Simulation summary

Zn2Pd8P in P4/mmm, No. 123, Cd dopant on a Zn site, substitution level 1/8 by r²SCAN => mean density of states in a window of roughly ±0.4 eV centred on E_F 0.621 states/eV per atom
SnCu2Te3 in Cm, No. 8, Si dopant on a Cu site, substitution level 1/10 by GAM => mean density of states in a window of roughly ±0.4 eV centred on E_F 0.367 states/eV per atom
RhTi3Hf2 in R-3m, No. 166 by HSE06 => mean density of states in a window of roughly ±0.4 eV centred on E_F 1.017 states/eV per atom
Rh3Ca2As in R-3m, No. 166, neutral Ca vacancy defect, simulation box of 24 atoms by SOGGA => mean density of states in a window of roughly ±0.4 eV centred on E_F 0.666 states/eV per atom
IrScO4 in P2_1/c, No. 14 by WC => mean density of states in a window of roughly ±0.4 eV centred on E_F 0.583 states/eV per atom
AgWSr2O6 in C2/m, No. 12 by r²SCAN => mean density of states in a window of roughly ±0.4 eV centred on E_F 0.220 states/eV per atom
In2AgAu7Sb2 in C2/m, No. 12, Ge dopant on a Sb site, substitution level 1/4 by r²SCAN => mean density of states in a window of roughly ±0.4 eV centred on E_F 0.386 states/eV per atom
NiPdGe in P4/nmm, No. 129, Ga dopant on a Ni site, with 25% gallium by r²SCAN+SOC => mean density of states in a window of roughly ±0.4 eV centred on E_F 0.520 states/eV per atom
Ti2Se3 in P21/m by LDA => mean density of states in a window of roughly ±0.4 eV centred on E_F 0.734 states/eV per atom
Mo6VTa in P4/mmm, No. 123, Nb dopant on a Ta site, substitution level 1/4 by r²SCAN+SOC => mean density of states in a window of roughly ±0.4 eV centred on E_F 0.501 states/eV per atom
Sn6ScLa in P4/mmm, No. 123 by r²SCAN => mean density of states in a window of roughly ±0.4 eV centred on E_F 0.518 states/eV per atom
Zn6Ni in Cmcm, No. 63, neutral Zn vacancy defect (next to 2 Ni and 7 Zn), simulation box of 28 atoms by rVV10 => mean density of states in a window of roughly ±0.4 eV centred on E_F 0.319 states/eV per atom
PdY2Ca in P4/mmm, No. 123, Sc dopant on an Y site, substitution level 1/16 by optB88-vdW => mean density of states in a window of roughly ±0.4 eV centred on E_F 1.185 states/eV per atom
SnNi6Se2 in Cm, No. 8, In dopant on a Sn site, substitution level 1/4 by r²SCAN => mean density of states in a window of roughly ±0.4 eV centred on E_F 0.690 states/eV per atom
Zn4PdPt3Ba2 in P-4m2, No. 115, neutral Zn vacancy defect (site 1 of 3), simulation box of 30 atoms by rMS-RPBEl => mean density of states in a window of roughly ±0.4 eV centred on E_F 0.297 states/eV per atom
Pt3SnSSe7 in P3m1, No. 156 by OFR2 => mean density of states in a window of roughly ±0.4 eV centred on E_F 0.148 states/eV per atom
ZnScY2 in P4mm, No. 99, Zr dopant on an Y site (next to 1 Sc, 8 Y and 4 Zn), substitution level 1/16 by HISS => mean density of states in a window of roughly ±0.4 eV centred on E_F 0.805 states/eV per atom
Bi8Pd3Pt in R-3, No. 148 by r²SCAN => mean density of states in a window of roughly ±0.4 eV centred on E_F 0.420 states/eV per atom
Ga2YSb in P4/mmm, No. 123, As dopant on a Sb site, substitution level 1/8 by HSE06 => mean density of states in a window of roughly ±0.4 eV centred on E_F 0.308 states/eV per atom
GaMn3Hf2 in P6_3/mmc, No. 194 by r²SCAN+SOC => mean density of states in a window of roughly ±0.4 eV centred on E_F 0.844 states/eV per atom
TiTa6C7 in R-3m, No. 166 by HSEsol => mean density of states in a window of roughly ±0.4 eV centred on E_F 0.252 states/eV per atom
Ba2YbBiO6 in R-3 by HSE06 => mean density of states in a window of roughly ±0.4 eV centred on E_F 0.251 states/eV per atom
CaAuAl in P4/nmm, Pb substituting for Al, 1 in 8 by PBEsol => mean density of states in a window of roughly ±0.4 eV centred on E_F 0.448 states/eV per atom
Co12Mo2WTi in P-6m2, No. 187, Ta dopant on a Mo site, substitution level 1/6 by r²SCAN => mean density of states in a window of roughly ±0.4 eV centred on E_F 0.843 states/eV per atom
D03 AlFe3, Hf dopant on an Al site, substitution level 1/8 by optB86b-vdW => mean density of states in a window of roughly ±0.4 eV centred on E_F 0.992 states/eV per atom, electron spin polarization in an energy window around E_F -35.79 %, net spin magnetic moment per cell 47.48 μB, highest spin moment of any atom 2.419 μB
Hf2ScYP4 in P2/m, No. 10, neutral Sc vacancy defect, simulation box of 32 atoms by HSE06 => mean density of states in a window of roughly ±0.4 eV centred on E_F 0.224 states/eV per atom
Ga3NiSc3Si2 in P31m, No. 157, neutral Si vacancy defect, simulation box of 27 atoms by r²SCAN+SOC => mean density of states in a window of roughly ±0.4 eV centred on E_F 0.410 states/eV per atom
NbHf2TiC4 in R3m, No. 160, neutral Hf antisite on the Nb site, simulation box of 32 atoms by OFR2 => mean density of states in a window of roughly ±0.4 eV centred on E_F 0.208 states/eV per atom
Pb2Si in Fm-3m, No. 225 by rSCAN (remark: doubtful) => mean density of states in a window of roughly ±0.4 eV centred on E_F 0.459 states/eV per atom
Al2Rh4FeMn in P4/mmm, No. 123 by BEEF-vdW => mean density of states in a window of roughly ±0.4 eV centred on E_F 0.467 states/eV per atom, electron spin polarization in an energy window around E_F -27.20 %, highest spin moment of any atom 3.679 μB
RhCo8S8 in I4/mmm, Zn substituting for Co, 1 in 16 by r²SCAN => mean density of states in a window of roughly ±0.4 eV centred on E_F 0.452 states/eV per atom
BaPtGaSn2 in I4mm, Sb substituting for Sn, 10% Sb by PBEsol => mean density of states in a window of roughly ±0.4 eV centred on E_F 0.328 states/eV per atom